Computed values

rhombohedral SrNi<sub>2</sub>Ge (11-20) (R-3m, rhombohedral), 6.1 Å film
functional: HSE
remark: doubtful: it includes the strain energy of another functional's geometry
surface energy γ: 1.17 J m-2

monoclinic HfNb<sub>2</sub>Sn (010) (P2<sub>1</sub>/m, monoclinic), 7.2 Å film
functional: SCAN+rVV10
remark: doubtful: it includes the strain energy of another functional's geometry
surface energy γ: 2.32 J m-2

monoclinic MnFe<sub>2</sub>Ni<sub>3</sub> (100) (C2/m, monoclinic), 14.9 Å film
functional: PET-OMat-S (machine-learned potential)
surface energy γ: 2.41 J m-2

orthorhombic Ir<sub>5</sub>RhAl<sub>6</sub> (010) (Cmmm, orthorhombic), 19.0 Å film
functional: HSE
remark: doubtful: it includes the strain energy of another functional's geometry
surface energy γ: 2.02 J m-2